1. Ba2TiS4 (barium titanium sulfide) (space group Pnma): r2SCAN+rVV10 modulus of elasticity in shear 17 GPa, elastic modulus 44 GPa
2. HoTa3O9 (space group P21/m): r²SCAN modulus of elasticity in shear 94 GPa, elastic modulus 235 GPa
3. TaCd8Hg7Se8S8 (space group P1): r2SCAN+rVV10 modulus of elasticity in shear 12 GPa, elastic modulus 35 GPa
4. KCa(CO3)F (space group P-6m2): r²SCAN modulus of elasticity in shear 31 GPa, elastic modulus 80 GPa
5. BaEr2NiO5 (barium erbium nickel oxide) (space group Immm): r2SCAN+U modulus of elasticity in shear 81 GPa, elastic modulus 206 GPa
6. Gd2WO6 (space group P212121): r2SCAN+U modulus of elasticity in shear 61 GPa, elastic modulus 161 GPa
7. Heusler InAg2Sc: r2SCAN+rVV10 modulus of elasticity in shear 31 GPa, elastic modulus 84 GPa
8. ZnGeAsP (space group I2_12_12_1): r2SCAN+rVV10 modulus of elasticity in shear 49 GPa, elastic modulus 123 GPa
9. La2AlN3 (space group C2/c): r²SCAN modulus of elasticity in shear 66 GPa, elastic modulus 170 GPa
10. intermetallic Nd2Co2Ga (space group Immm): r²SCAN modulus of elasticity in shear 25 GPa, elastic modulus 67 GPa
11. Rh5GeSi2 (space group Pbam): r²SCAN modulus of elasticity in shear 75 GPa, elastic modulus 199 GPa
12. TiMnSb (titanium manganese antimonide) (space group P4/nmm): r²SCAN modulus of elasticity in shear 42 GPa, elastic modulus 110 GPa